Calculated properties

compound	symmetry	method	K 3p orbital occupancy per atom	mean energy of the filled potassium 3p states measured from the valence band edge [eV]	Cu 3d orbital occupancy per atom	mean energy of the filled copper 3d states measured from the valence band edge [eV]	Th 6d orbital occupancy per atom	Th 5f orbital occupancy per atom
ThCu2K2Te4	C2/m	r²SCAN+rVV10	6.0	-14.71	9.8	-2.22	2.5	0.6